First-principles data

Q: What does r²SCAN give for Ge (Fd-3m) (in shear on (111) along [-1-12], other stresses relaxed) (remark: past the first instability in r2SCAN)?
A: The minimum Ge–Ge distance at maximum stress among atoms that are neighbors in the unstrained crystal is 2.41 angstrom and the d_max(Ge–Ge) at peak stress over the neighbour pairs of the undeformed lattice is 2.57 angstrom.